When vacancies created by randomly removing Hf atoms in Al3Hf intermetallic (I4/mmm, No. 139) (D022 structure, 6.2 per 100 lattice sites, or 25% of the Hf sites) is calculated with r2SCAN on PBEsol geometries, the density of states at the Fermi level is 0.35 states/(eV atom). We ran PBEsol on randomly placed interstitial C atoms in NiSi (Pnma) (12.0 per 100 lattice sites, begun on the site that a DFT search chose) (remark: the interstitials may not be on their most stable site; a cell changed shape, which a film might not allow; not fully relaxed) and found that its density of states at the Fermi level is 0.34 states/(eV atom). When randomly placed Al atoms on Ir sites in IrAl (Pm-3m) (2.8 per 100 lattice sites, or 6% of the Ir sites) is calculated with LDA on PBEsol geometries, the density of states at the Fermi level is 0.28 states/(eV atom). We ran LDA on PBEsol geometries on randomly distributed substitutional Cu on Ru sites in RuAl intermetallic (Pm-3m, No. 221) (6.1 per 100 lattice sites, or 12% of the Ru sites) and found that its density of states at the Fermi level is 0.64 states/(eV atom). We ran r2SCAN on a free-standing (100) slab, 0.65 nm thick, of titanium silicide (TiSi) (Pnma, No. 62) (8 atomic layers, both faces Ti-terminated and cut 0.86 Å above the next Si layer) and found that its density of states at the Fermi level is 0.172 states/(eV atom). We ran r2SCAN on a free-standing (111) slab, 1.18 nm thick, of Mo (Im-3m, No. 229) (13 atomic layers) and found that its density of states at the Fermi level is 0.629 states/(eV atom). When a free-standing (111) slab, 1.24 nm thick, of nickel silicide (NiSi2) (Fm-3m, No. 225) (12 atomic layers, both faces Si-terminated and cut 0.78 Å above the next Ni layer, with 8 H atoms/nm² adsorbed in an ordered layer on the top face) is calculated with r2SCAN, the density of states at the Fermi level (per atom of the conductor) is 0.204 states/(eV atom). We ran r2SCAN on a freestanding NW (wire axis ∥ [100], D = 0.85 nm) of cobalt silicide (CoSi2) (Fm-3m, No. 225) (24 atoms per repeat, as Co8Si16) (remark: magnetic here, unlike the bulk, perhaps spuriously; functionals differ widely on its moments; a lower magnetic state may have been missed) and found that its density of states at the Fermi level is 0.250 states/(eV atom). We ran RPBE on rescaled PBEsol geometries on a free-standing 2.99 nm thick (110) film of CoAl (Pm-3m) (15 atomic layers) and found that its density of states at the Fermi level is 0.402 states/(eV atom). When randomly placed Si vacancies in TiSi2 (Fddd) (6.2 per 100 lattice sites, or 9% of the Si sites) is calculated with r2SCAN on PBEsol geometries, the density of states at the Fermi level is 0.47 states/(eV atom). When randomly placed Si atoms on Zr sites in ZrSi (Cmcm) (6.2 per 100 lattice sites, or 12% of the Zr sites) is calculated with LDA on PBEsol geometries (remark: many defects may have changed form on relaxing; not fully relaxed), the density of states at the Fermi level is 0.38 states/(eV atom). We ran LDA on PBEsol geometries on randomly placed Rh vacancies in RhSi (P213) (6.2 per 100 lattice sites, or 12% of the Rh sites) and found that its density of states at the Fermi level is 0.21 states/(eV atom). We ran PBEsol on rescaled r2SCAN geometries on a free-standing (101) slab, 1.19 nm thick, of molybdenum silicide (MoSi2) (I4/mmm, No. 139) (12 atomic layers, both faces Si-terminated and cut 0.99 Å above the next Mo layer) and found that its density of states at the Fermi level is 0.448 states/(eV atom). When randomly placed N vacancies in TaN (Fm-3m) (2.9 per 100 lattice sites, or 6% of the N sites) is calculated with PBEsol (remark: the perfect host distorts too), the density of states at the Fermi level is 0.33 states/(eV atom). When randomly distributed substitutional Si on V sites in vanadium silicide (VSi2) (P6222, No. 180) (3.2 per 100 lattice sites, or 10% of the V sites) is calculated with r2SCAN on PBEsol geometries, the density of states at the Fermi level is 0.49 states/(eV atom). We ran PBEsol on rescaled r2SCAN geometries on a freestanding NW (wire axis ∥ [0001], D = 1.33 nm) of tungsten carbide (WC) (P-6m2, No. 187) (38 atoms per repeat, as W19C19) (remark: partly reconstructed from the ideal cut; functionals differ widely on its moments) and found that its density of states at the Fermi level is 0.382 states/(eV atom). We ran PBEsol on randomly placed interstitial O atoms in PtSi (Pnma) (6.0 per 100 lattice sites) (remark: the perfect host distorts too; many defects may have changed form on relaxing) and found that its density of states at the Fermi level is 0.24 states/(eV atom). We ran LDA on PBEsol geometries on randomly distributed O interstitials in RhAl intermetallic (Pm-3m, No. 221) (2.8 per 100 lattice sites) and found that its density of states at the Fermi level is 0.24 states/(eV atom). When Ru45Ta30C25 (amorphous) (melt-quenched) is calculated with PBEsol (remark: a learned potential made the glass), the density of states at the Fermi level is 0.59 states/(eV atom). When a free-standing 4.05 nm thick (111) film of Au (Fm-3m) (17 atomic layers) is calculated with PBEsol on rescaled r2SCAN geometries, the density of states at the Fermi level is 0.289 states/(eV atom). We ran r2SCAN on PBEsol geometries on randomly distributed C interstitials in Ta (Im-3m, No. 229) (12.0 per 100 lattice sites) and found that its density of states at the Fermi level is 0.86 states/(eV atom). When a freestanding NW (wire axis ∥ [100], D = 0.55 nm) of Al (Fm-3m, No. 225) (6 atoms per repeat) is calculated with r2SCAN (remark: partly reconstructed from the ideal cut), the density of states at the Fermi level is 0.322 states/(eV atom). When a free-standing (100) slab, 1.21 nm thick, of niobium arsenide (NbAs) (I41md, No. 109) (7 atomic layers) is calculated with PBEsol on rescaled r2SCAN geometries (remark: functionals differ widely on its moments), the density of states at the Fermi level is 0.579 states/(eV atom). When a free-standing (110) slab, 0.68 nm thick, of tungsten silicide (WSi2) (I4/mmm, No. 139) (3 atomic layers, with 5.6 O atoms/nm² adsorbed in an ordered layer on the top face) is calculated with r2SCAN, the density of states at the Fermi level (per atom of the conductor) is 0.671 states/(eV atom). When a free-standing (111) slab, 0.44 nm thick, of Rh (Fm-3m, No. 225) (2 atomic layers) is calculated with r2SCAN (remark: the relaxation wasn't fully converged; magnetic here, unlike the bulk, perhaps spuriously; its moments are unsure; another spin state competes), the density of states at the Fermi level is 1.66 states/(eV atom). We ran RPBE on rescaled r2SCAN geometries on a free-standing 0.62 nm thick (111) film of Cu (Fm-3m) (3 atomic layers, with 9 O atoms/nm² adsorbed in an ordered layer on the top face) (remark: functionals differ widely on its moments) and found that its density of states at the Fermi level (per atom of the conductor) is 0.669 states/(eV atom). When a freestanding NW (wire axis ∥ [100], D = 1.7 nm) of W (Im-3m, No. 229) (45 atoms per repeat) is calculated with RPBE on rescaled r2SCAN geometries, the density of states at the Fermi level is 0.813 states/(eV atom). We ran LDA on PBEsol geometries on Al5Mo (amorphous) (melt-quenched) (remark: a learned potential made the glass) and found that its density of states at the Fermi level is 0.40 states/(eV atom) and its energy above the R-3c crystal is 0.191 eV/atom. We ran RPBE on rescaled r2SCAN geometries on a free-standing (100) slab, 0.85 nm thick, of titanium nitride (TiN) (Fm-3m, No. 225) (4 atomic layers) and found that its density of states at the Fermi level is 0.641 states/(eV atom). We ran PBEsol + non-self-consistent spin-orbit coupling on rescaled r2SCAN geometries on a free-standing (10-10) slab, 1.12 nm thick, of molybdenum phosphide (MoP) (P-6m2, No. 187) (8 atomic layers, unlike faces with the top one P-terminated) and found that its density of states at the Fermi level is 0.694 states/(eV atom). When vacancies created by randomly removing N atoms in hafnium nitride (HfN) (Fm-3m, No. 225) (12.0 per 100 lattice sites, or 24% of the N sites) is calculated with PBEsol, the density of states at the Fermi level is 0.37 states/(eV atom). We ran PBEsol on randomly placed Al atoms on Sc sites in Al3Sc (Pm-3m) (2.9 per 100 lattice sites, or 12% of the Sc sites) and found that its density of states at the Fermi level is 0.38 states/(eV atom).